Computed values

* Rb2MnSe2 (Ibam): r2SCAN+rVV10 shear modulus G 9 GPa, Young's modulus E 23 GPa
* FeTiS2 (P21/m): GGA-PBE shear modulus G 54 GPa, Young's modulus E 134 GPa
* SmMnCoSiC (Amm2): r²SCAN shear modulus G 90 GPa, Young's modulus E 223 GPa
* CaSiF6 (R-3), spin-restricted: r²SCAN shear modulus G 20 GPa, Young's modulus E 38 GPa
* Ra2CeO4 (I4/mmm): r²SCAN shear modulus G 38 GPa, Young's modulus E 101 GPa
* TaZnAl (P4122): r²SCAN shear modulus G 126 GPa, Young's modulus E 303 GPa
* NpB2 (P6/mmm): r²SCAN shear modulus G 167.3 GPa, Young's modulus E 372 GPa
* MnO2 (Fd-3m): r2SCAN+U shear modulus G 75.4 GPa, Young's modulus E 185 GPa
* HfCu (P4/nmm), spin-restricted: GGA-PBE shear modulus G 55 GPa, Young's modulus E 144 GPa
* CaCu(CO3)2 (P21/c): r²SCAN shear modulus G 39 GPa, Young's modulus E 102 GPa
* LiTaCo2H6 (Fm-3m): r²SCAN shear modulus G 47 GPa, Young's modulus E 130 GPa
* Ti5MoCu2 (I4/mmm): GGA-PBE shear modulus G 37 GPa, Young's modulus E 102 GPa
* Ru2ZrSi (Fm-3m): r2SCAN+rVV10 shear modulus G 116 GPa, Young's modulus E 300 GPa
* La2RhAuSn2 (P21/m): r²SCAN shear modulus G 28 GPa, Young's modulus E 76 GPa
* FeTiO4 (I41md): r2SCAN+U shear modulus G 93 GPa, Young's modulus E 240 GPa
* Ta2V3Si (P63/mmc): r²SCAN shear modulus G 76 GPa, Young's modulus E 203 GPa